Simulation summary

Crystal & Case & Theory & Remark & Adsorption energy, negative when adsorption is favourable [eV] \\
\hline
Si2Cl6 adsorbed on bare GaAs(110) & coverage 0.74 per nm², intact & HSE06-D3//r²SCAN+rVV10 & the same calculation in r2SCAN+rVV10 missed its lab check; at best metastable, as a reacted form is lower in r2SCAN+rVV10 & -0.90 \\
SiH2(NEt2)2 adsorbed on Ge(100)-(2×1), with one OH and one H on each dimer, and every OH on the same side of the row & coverage 0.39 per nm², intact & HSE06-D3//r²SCAN+rVV10 & not checked against measurements; at best metastable, as a reacted form is lower in r2SCAN+rVV10 & -0.90 \\